DFT results

| Formula | Symmetry | System | Functional | On-site force constant of O (softest direction) [eV/Å²] | On-site force constant of O (intermediate direction) [eV/Å²] | On-site force constant of O (stiffest direction) [eV/Å²] |
|---|---|---|---|---|---|---|
| zinc-blende GaSb | F4̄3m | O at the Sb position, relaxed off-site O configuration, -1 charge state | r²SCAN | 2.5 | 10.1 | 12.1 |